Simulation summary

| formula | space group | theory | mixing enthalpy with respect to Cmcm ZrSe5 and Cmcm HfSe5 [meV/atom] |
|---|---|---|---|
| Hf1 Se10 Zr1 | Amm2, orthorhombic | HSE06+D3(BJ) | -0.001 |